formula, symmetry, system, method, remark, single-atom carbon binding energy in the host [eV], ΔV_rel(C_i) [Å3], total magnetic moment of the cell with one extra C atom relative to the pristine cell [Bohr magnetons]
Hf4SiN3, P63/mmc, interstitial C, DFT (r2SCAN), -, 0.21, 6.9, 0.00
Nd3SbTe2, Immm, carbon in an interstitial position, r2SCAN+rVV10, 4f moments left out, -1.99, 17.3, 0.00
AlNTi2 MAX phase, -, carbon in an interstitial position, OFR2, -, -1.06, 5.6, 0.00
Ag2CuSbTe4, I-42m, interstitial C, r2SCAN+rVV10, -, -3.54, -6.3, 0.00
O3Sc2, R-3c, carbon in an interstitial position, DFT (r2SCAN), -, -6.32, 5.8, 0.00
MoRu3, P-6m2, interstitial C, DFT (r2SCAN), -, -0.31, 7.0, 0.00
N4Sc3Ti, Cmmm, carbon in an interstitial position, DFT (r2SCAN), -, -4.30, 11.6, 0.00
Co13Ir2, P-1, carbon in an interstitial position, DFT (r2SCAN), -, -1.45, 3.7, -2.83